DFT results

r2SCAN gives an In atom (bonded to 6 O; 3.96 Å from the defect) at an O vacancy with two H 2.1 and 4.1 Å away (charge +2; as one H on metal and a hydroxyl; the missing O was bonded to 1 In and 2 Ga; the metals nearest to the vacant site are Ga at 2.4 Å, In at 2.5 Å, Ga at 2.6 Å, In at 3.2 Å and In at 3.3 Å) in amorphous In-Ga-Zn oxide (In:Ga:Zn = 3:2:1) (remark: not checked against measurements; a learned potential made the glass; without the cell's charged background, about 0.2 eV higher per unit of positive charge; with the core hole its sign may differ) an initial-state In 1s core-level binding energy shift relative to the In average in the defect-free film of -0.30 eV and an In 1s binding energy shift without final-state effects, relative to the same atom in the absence of the defect of -0.01 eV.